Simulation summary

Ca2ZrSnS6(010) slab in P21/c, thickness t = 7.0 Å
functional: r²SCAN
remark: doubtful: it includes the strain energy of another functional's geometry
surface energy σ: 0.6 J/m²

KAl2NbO6(001) slab in C2/c, thickness t = 8.5 Å
functional: GGA-PBEsol
surface energy σ: 1.1 J/m²

NbW2Mo(110) slab in F-43m, thickness t = 9.0 Å
functional: HSE12
remark: doubtful: it includes the strain energy of another functional's geometry
surface energy σ: 3.4 J/m²

HfTi2SiC4 in P3m1, (11-20) surface, 8.4 Å film
functional: r²SCAN
surface energy σ: 1.9 J/m²

Ni2Se3(0001) slab in R-3c, thickness t = 13.0 Å
functional: r²SCAN
remark: doubtful: it includes the strain energy of another functional's geometry
surface energy σ: 0.2 J/m²

Ga3NPSb(010) slab in Cm, thickness t = 7.5 Å
functional: HISS
remark: doubtful: it includes the strain energy of another functional's geometry
surface energy σ: 0.5 J/m²

Ta5Pd(110) slab in P4/mmm, thickness t = 9.3 Å
functional: r2SCAN+rVV10
surface energy σ: 2.8 J/m²

Ag5Al(010) slab in Cmmm, thickness t = 18.1 Å
functional: EAM (force field)
surface energy σ: 1.0 J/m²